crystal	symmetry	system	functional	result
Gd2Si2O7	P-1	(01-1) surface, ending in 3 O over O, from the bulk band edges	r²SCAN	valence band maximum below the vacuum level 7.53 eV
LaAl4(112) surface	I4/mmm	Al termination above LaAl2	r²SCAN	change in distance of the outermost Al atoms from the slab midplane on relaxation 0.08 angstrom